Simulation summary

melt-quenched amorphous 74.6TiO2·13Al2O3·12.4HfO2 / r²SCAN+rVV10 (remark: a learned potential made the glass) / mass density ρ_m: 4.497 g/cm^3 / tensile modulus: 136.800 GPa / mean cation coordination number: 5.589 / bond length averaged over all bonds: 1.941 angstrom / energy of formation ΔE_f: -3.324 eV per atom
melt-quenched amorphous Si0.76Zr0.24O0.348N1.101 / r²SCAN+rVV10 (remark: a learned potential made the glass) / mass density ρ_m: 3.703 g/cm^3 / tensile modulus: 188.975 GPa / mean cation coordination number: 4.508 / bond length averaged over all bonds: 1.884 angstrom / energy of formation ΔE_f: -1.632 eV per atom
a-Mo70Ge30 / r2SCAN (remark: a learned potential made the glass; some cells are partly ordered) / dens.: 9.38 g/cm^3
amorphous In46Ge22Sn19Zn13 oxide / r²SCAN+rVV10 (remark: a learned potential made the glass) / dens.: 6.27 g/cm^3
amorphous Hf54La24Al11Ti11 oxide / r²SCAN+rVV10 (remark: a learned potential made the glass) / dens.: 7.48 g/cm^3
melt-quenched amorphous 55.1SiO2·36.8SrO·8.1Al2O3 / r²SCAN+rVV10 (remark: a learned potential made the glass) / dens.: 3.28 g/cm^3
melt-quenched amorphous 15.6Bi2O3·9.4Ga2O3·75TeO2 / r²SCAN+rVV10 (remark: a learned potential made the glass) / mass density ρ_m: 6.249 g/cm^3 / tensile modulus: 45.945 GPa / mean cation coordination number: 4.505 / bond length averaged over all bonds: 2.077 angstrom / energy of formation ΔE_f: -1.286 eV per atom
melt-quenched amorphous 89.5SiO2·10.5Al2O3 / a learned potential / ρ_mass: 2.246 g/cm^3 / total atom concentration: 67.321 atoms/nm³ / mean cation coordination number: 4.014
melt-quenched amorphous 57.1HfO2·25Ta2O5·17.9La2O3 / r²SCAN+rVV10 (remark: a learned potential made the glass) / dens.: 8.17 g/cm^3
amorphous In65Ge22Hf13 oxide / r²SCAN+rVV10 (remark: a learned potential made the glass) / dens.: 6.68 g/cm^3
melt-quenched amorphous 80SnO2·20HfO2 / r²SCAN+rVV10 (remark: a learned potential made the glass) / mass density ρ_m: 7.120 g/cm^3 / tensile modulus: 137.790 GPa / mean cation coordination number: 5.970 / bond length averaged over all bonds: 2.079 angstrom / energy of formation ΔE_f: -2.133 eV per atom
a-W54Pt24Co17B5 / r2SCAN (remark: a learned potential made the glass; some cells are partly ordered) / dens.: 17.7 g/cm^3
melt-quenched amorphous Si0.78Al0.22O1.005N0.59 / a learned potential / ρ_mass: 2.677 g/cm^3 / total atom concentration: 80.178 atoms/nm³ / mean cation coordination number: 4.033
melt-quenched amorphous 49.1La2O3·26.3Al2O3·24.6HfO2 / r²SCAN+rVV10 (remark: a learned potential made the glass) / mass density ρ_m: 5.996 g/cm^3 / tensile modulus: 92.385 GPa / mean cation coordination number: 5.953 / bond length averaged over all bonds: 2.280 angstrom / energy of formation ΔE_f: -3.600 eV per atom
amorphous Si54B36Zn10 oxide / r²SCAN+rVV10 (remark: a learned potential made the glass; the cells have voids) / dens.: 2.35 g/cm^3
melt-quenched amorphous As20Se80 / r²SCAN+rVV10 (remark: a learned potential made the glass) / mass density ρ_m: 4.279 g/cm^3 / tensile modulus: 12.311 GPa / average number of nearest neighbors per atom: 2.200 / bond length averaged over all bonds: 2.396 angstrom / energy of formation ΔE_f: 0.031 eV per atom